Computed values

Ga3AlN2P2 in Cmm2 | HISS | calculated energy gap: 0.81 eV
PdCs2Se2 in Immm | PET-OMAD-S (machine-learned potential) | lowest zone-center optical phonon frequency (negative if imaginary): 47.45 cm⁻¹
TaLi3Se2Te2 in Cmm2, +1.5% [010] uniaxial strain, lateral dimensions fixed | DD-r2SCANH | calculated lowest direct bandgap: 4.136 eV
ScYN2 in Cmmm | DFT (LDA) | volume per atom: 12.4 Å³ per atom
AgNbTaCl12 in P1 | BEEF-vdW (remark: doubtful: the average over energy may be far from the value at the Fermi level itself, and can even change the other way) | mean density of states in a window of roughly ±0.4 eV centred on E_F: 0.224 states/eV per atom
AlGaInN3 in P63mc | PET-MAD-S 1.6 (machine-learned potential) (remark: without LO-TO splitting) | top zone-centre optical mode: 783 cm⁻¹
MgCdSSe in Pmm2 | DFT-r2SCAN | a: 4.173 Å | lattice constant b: 4.193 Å | length of lattice vector c: 5.867 Å | ρ: 4.007 g/cc | average nearest-neighbor distance ⟨d_NN⟩: 2.512 Å
Sn2HgBeAs4 in I-42m | DFT-r2SCAN | a: 5.894 Å | length of lattice vector c: 11.53 Å | ρ: 6.190 g/cc | average nearest-neighbor distance ⟨d_NN⟩: 2.404 Å
AuLa2LiO2Te2 in P-4m2, (001) biaxial strain, ε_∥ = +1.5%, ε_⊥ = 0 | DFT-r2SCAN | static ε_r: 23.7
Hg2OTe in I-42d | SevenNet-l3i5 (machine-learned potential) (remark: doubtful: it relaxed to a cell whose proportions differ from the given one's by over 8%) | heat of formation: -0.13 eV atom⁻¹
B2 RuTi, under +6.75% shear between [001] and [110] | optB86b-vdW (remark: without LO-TO splitting) | top zone-centre optical mode: 248 cm⁻¹
MoTa2V3C3 in P3m1 | DFT-r2SCAN | electron-phonon resistivity at 300 K: 26.6 μΩ-cm
CsSrCO3F in P-6m2 | GAM (remark: doubtful: it includes the strain energy of another functional's geometry) | heat of formation: -2.32 eV atom⁻¹
Ti2W2CN in I-4m2 | DFT-HSE06 | mean density of states in a window of roughly ±0.2 eV centred on E_F: 0.535 states/eV per atom
PdCoMn4V6 in I4/mmm | DFT-r2SCAN (remark: doubtful) | volume per atom: 13.5 Å³ per atom
Ti2Ta3CN4 in P-6m2 | vdW-DF2 | mean density of states in a window of roughly ±0.2 eV centred on E_F: 0.519 states/eV per atom | spin polarization ratio near the Fermi energy: 9.60 % | maximum spin magnetic moment on a single atom: 0.217 μ_B
Si2N2O in Cmc21, +3.38% shear strain between [001] and [100] | DFT-PBEsol (remark: without LO-TO splitting) | top zone-centre optical mode: 1052 cm⁻¹
Pt2AuZn3 in P4/mmm, at 3 GPa | vdW-DF-C09 | mean density of states in a window of roughly ±0.2 eV centred on E_F: 0.254 states/eV per atom
WTaCN in Pm | MACE-MPA-0 (machine-learned potential) (remark: without LO-TO splitting) | top zone-centre optical mode: 536 cm⁻¹
K4IClBr2 in I-4 | DFT-PBEsol | a: 7.458 Å | ρ: 2.010 g/cc | average nearest-neighbor distance ⟨d_NN⟩: 3.105 Å | shortest Br nearest-neighbour distance: 3.153 Å | longest Br bond length in the first coordination shell: 3.184 Å
Zn2Cd2S3Te in R3m | HISS+SOC | m_e*: 0.17 mₑ
CdS in R3m | DFT-PBEsol | lowest zone-center optical phonon frequency (negative if imaginary): 38.53 cm⁻¹
Ga3AlSbAs3 in Pmm2 | GFN1-xTB (tight binding) (remark: without LO-TO splitting) | top zone-centre optical mode: 352 cm⁻¹
AgBaBSe3 in C2/m, pressurized to 6 GPa | DD-RSH-CAM | calculated energy gap: 1.80 eV
GaH3 in Immm | optB88-vdW | volume per atom: 9.6 Å³ per atom
Nb2Ir3Pt3 in Fmmm | MACE-MPA-0 (machine-learned potential) | transverse acoustic velocity v_T in polycrystalline form: 2.877 km s⁻¹ | Θ_D (elastic): 383.8 K
Ni2FeMgC in P4/mmm | DFT-PBEsol | a: 3.783 Å | length of lattice vector c: 3.703 Å | ρ: 6.567 g/cc | average nearest-neighbor distance ⟨d_NN⟩: 2.027 Å
PbFe in Cmmm | DFT-HSE06 | calculated energy gap: 0.00 eV
SnNi8 in I4/mmm | DFT-r2SCAN | volume per atom: 11.4 Å³ per atom
Ga2AlNP2 in Imm2, -1% biaxial strain in the (001) plane | DFT-PBEsol | calculated energy gap: 0.25 eV
Pd2LaEuSb2 in P-3m1 | DFT-HSE06 | transverse acoustic velocity v_T in polycrystalline form: 1.927 km s⁻¹ | Θ_D (elastic): 216.6 K
AlGa3P3N in Pmm2 | GFN1-xTB (tight binding) | lowest zone-center optical phonon frequency (negative if imaginary): 79.90 cm⁻¹